When Zr2HfNbO8 (space group #121) is calculated with rSCAN (remark: doubtful: it includes the strain energy of another functional's geometry), the E_mix (ref. ZrNbO4 and ZrHfO4, both P-4m2) is 10.45 meV per atom.